Simulation summary

GeF2 [Pnma], +1.5% biaxial strain in the (001) plane, other dimensions held by DFT (LDA) (remark: doubtful) -> hole mass (harmonic mean over directions) 5.896 m_e
YNiSi3 [Cmmm, #65] by DFT-PBEsol -> formation energy -0.78 eV per atom
YP [Fm-3m, #225] by DFT (LDA) -> density of states within about 0.2 eV of the Fermi level 0.115 states/eV per atom
PdCu7 [Pmm2] by DFT-PBE -> formation energy -0.02 eV per atom
Si5C3 [Pm, #6], at 3 GPa by DFT (r2SCAN) -> lattice constant a 4.964 Å, lattice constant b 2.745 Å, lattice constant c 6.886 Å, density 3.202 g/cm³, mean distance to the nearest neighbour 1.841 Å
Ga7As6Sb [I-4m2, #119] by DFT-PBEsol -> lattice constant a 4.056 Å, lattice constant c 39.96 Å, density 5.351 g/cm³, mean distance to the nearest neighbour 2.471 Å
ZrSiS [P4/nmm], -0.5% biaxial strain in the (001) plane by DFT (LDA) -> energy relative to the unstrained cell 0.941 meV/atom, mean in-plane stress, positive in tension -1.615 GPa
Sr2HfZrO6 [P4/mcc, #124] by vdW-DF-cx (remark: doubtful: it includes the strain energy of another functional's geometry) -> energy relative to the I4/m order 0.314 meV/atom
NaAuC2N2 [R-3, #148] by DFT-PBEsol -> mean electron effective mass 0.20 electron masses
Nb3WCo12 [P4/mmm, #123] by DFT-PBE -> density of states within about 0.4 eV of the Fermi level 1.008 states/eV per atom
In4PAs2Sb [Pm], -1% uniaxial strain along [010] by DFT (LDA) -> longest distance from In to its first shell of neighbours 2.766 Å, mean transverse strain 0.282 %
Cd5Se2Te3 [R3m], +2.25% shear strain between [1-100] and [11-20] by PBEsol+D3 -> calculated band gap 0.24 eV [lab value: unstrained CdSe0.4Te0.6 (alloy): band gap = 1.32 eV (minimum of gap versus composition)]
SrBi2O4, nanosheet, +0.75% biaxial strain in its plane by HSE06@PBE -> calculated smallest direct gap 4.243 eV
AlBN2 [P-4m2, #115], +3.6% shear strain between [100] and [001] by DFT-PBEsol -> calculated smallest direct gap 2.897 eV
PtPdCd2 [C2/m, #12] by DFT-PBE -> lattice constant a 9.116 Å, lattice constant b 3.018 Å, lattice constant c 5.275 Å, density 12.26 g/cm³, mean distance to the nearest neighbour 2.838 Å, β of the conventional cell 100.8 °
Li2FeO3 [Cmc2_1, #36] by DFT-PBEsol -> lattice constant a 8.997 Å, lattice constant b 5.599 Å, lattice constant c 5.027 Å, density 3.088 g/cm³, mean distance to the nearest neighbour 1.810 Å